Calculated properties

crystal & space group & method & harmonic mean of the directional hole effective masses [mₑ] \\
\hline
ordered Sn₀.₅Ge₀.₅Se₀.₅Te₀.₅ & R3m, no. 160 & WC & 0.214 \\